DFT results

Calculations on the (001) facet of tetragonal VMo (space group P4/nmm, #129) (12.2 Å thick layer) with r²SCAN+D3(BJ)+SOC (remark: doubtful: the cells may differ in a second way, such as a distortion that only some of them made, so their differences needn't come from the stated change) yield a density of states within about 0.2 eV of the Fermi level of 1.225 states/eV per atom.

With r²SCAN, we obtain for the (11-20) facet of trigonal TaCrGaC (space group P-3m1, #164) (6.0 Å thick layer) a density of states within about 0.2 eV of the Fermi level of 0.433 states/eV per atom, a spin polarisation near the Fermi level of 37.32 % and a largest spin moment on one atom of 2.567 μB.

Calculations on the (010) facet of monoclinic TiAlNb$_{2}$C$_{4}$ (space group C2/m, #12) (7.7 Å thick layer) with HSE12s yield a density of states within about 0.2 eV of the Fermi level of 0.240 states/eV per atom.

With optB86b-vdW, we obtain for rhombohedral BaAuO$_{2}$ (space group R-3m, #166) a density of states within about 0.2 eV of the Fermi level of 1.524 states/eV per atom and a mean Fermi velocity of 1.507 10⁵ m/s.

Calculations on an isolated sheet of monoclinic NaOsOCl$_{4}$ (space group C2/m, #12) (1L nanosheet) with v2-sregTM yield a density of states within about 0.2 eV of the Fermi level of 0.613 states/eV per atom.

Calculations on the (110) facet of tetragonal Mg$_{3}$Y$_{2}$Sc (space group P4/mmm, #123) (5.2 Å thick layer) with PBEsol yield a density of states within about 0.2 eV of the Fermi level of 1.366 states/eV per atom.

With LDA, we obtain for the (100) facet of tetragonal Ag$_{4}$Cu$_{3}$ (space group I4mm, #107) (7.1 Å thick layer) (remark: doubtful) a density of states within about 0.2 eV of the Fermi level of 0.319 states/eV per atom.

Calculations on the (100) surface of Pt2SnBi (space group Pmmn) (8.4 Å film) with r²SCAN (remark: doubtful) yield a density of states within about 0.2 eV of the Fermi level of 0.550 states/eV per atom.

Calculations on the (0001) surface of Pd3Cu (space group P63/mmc) (6.7 Å film) with r²SCAN+SOC (remark: doubtful) yield a density of states within about 0.2 eV of the Fermi level of 1.352 states/eV per atom.

Calculations on the (110) facet of tetragonal Nb$_{5}$Ru$_{3}$ (space group P4/mmm, #123) (4.5 Å thick layer) with HSE06 yield a density of states within about 0.2 eV of the Fermi level of 0.805 states/eV per atom.

With r²SCAN, we obtain for tetragonal CaPdMnGe$_{2}$ (space group I-4m2, #119) a density of states within about 0.2 eV of the Fermi level of 0.414 states/eV per atom, a spin polarisation near the Fermi level of 19.79 % and a largest spin moment on one atom of 3.829 μB.

Calculations on orthorhombic CuGe$_{2}$As$_{3}$ (space group Imm2, #44) with PBEsol yield a density of states within about 0.2 eV of the Fermi level of 0.117 states/eV per atom, a shear modulus (Hill average) of 36.60 GPa, a Young's modulus (Hill average) of 93.87 GPa, a Poisson's ratio (Hill average) of 0.282, a longitudinal speed of sound in a polycrystal of 4.690 km/s and a transverse speed of sound in a polycrystal of 2.582 km/s.

With HISS, we obtain for the (010) facet of orthorhombic Ta$_{6}$W$_{5}$Mo (space group Immm, #71) (20.4 Å thick layer) a density of states within about 0.2 eV of the Fermi level of 0.657 states/eV per atom.

Calculations on NiAu2Zn (space group P4mm) with PBEsol yield a density of states within about 0.2 eV of the Fermi level of 0.387 states/eV per atom, a mean Fermi velocity of 6.484 10⁵ m/s, a shear modulus (Hill average) of 31.39 GPa, a Young's modulus (Hill average) of 88.63 GPa, an elastic constant C11 of 206.7 GPa and an elastic constant C12 of 151.2 GPa.

With r²SCAN, we obtain for the (110) facet of NiAs-type IrSn (space group P6$_{3}$/mmc, #194) (10.4 Å thick layer) a density of states within about 0.2 eV of the Fermi level of 0.368 states/eV per atom.

Calculations on a (100) thin film of LaAu$_{2}$ZnAl (~8 Å thick, outermost Al replaced by Ga) with r²SCAN yield a density of states within about 0.2 eV of the Fermi level of 0.699 states/eV per atom.

Calculations on the (100) facet of monoclinic Ta$_{5}$Pt (space group C2/m, #12) (19.3 Å thick layer) with HSE06 yield a density of states within about 0.2 eV of the Fermi level of 0.594 states/eV per atom.

With HSE06, we obtain for the (110) surface of PdNi2Al3 (space group P4/mmm) (8.2 Å film) (remark: doubtful) a density of states within about 0.2 eV of the Fermi level of 0.320 states/eV per atom.

Calculations on the (100) facet of tetragonal HfGaAl (space group P4/nmm, #129) (3.8 Å thick layer) with r²SCAN+SOC (remark: doubtful) yield a density of states within about 0.2 eV of the Fermi level of 0.852 states/eV per atom.

With HSE12+SOC, we obtain for orthorhombic VIr$_{5}$ (space group Cmmm, #65) a density of states within about 0.2 eV of the Fermi level of 0.384 states/eV per atom.

With PBEsol, we obtain for the (11-20) facet of trigonal Pt$_{2}$Al$_{3}$ (space group P-3m1, #164) (6.3 Å thick layer) (remark: doubtful) a density of states within about 0.2 eV of the Fermi level of 0.331 states/eV per atom.

With HSE06, we obtain for a (110) thin film of YInBi$_{2}$ (~9 Å thick, outermost Y replaced by Lu) (remark: doubtful) a density of states within about 0.2 eV of the Fermi level of 0.309 states/eV per atom.

Calculations on the (100) facet of tetragonal FeCo$_{3}$ (space group I4/mmm, #139) (7.0 Å thick layer) with LDA yield a density of states within about 0.2 eV of the Fermi level of 1.348 states/eV per atom, a spin polarisation near the Fermi level of -59.40 % and a largest spin moment on one atom of 2.707 μB.

Calculations on the (110) facet of cubic CoCuAl$_{2}$ (space group Fm-3m, #225) (4.1 Å thick layer) with MVS yield a density of states within about 0.2 eV of the Fermi level of 0.789 states/eV per atom.